Simulation summary

Task: estimate the r²SCAN result for SrBiSbSnO6 (R3) (remark: doubtful: the cell and its end members may not have kept one structure).
Answer: excess enthalpy over a mechanical mixture of R3 SrBi2SnO6 and R3 SrSb2SnO6 39.13 meV/atom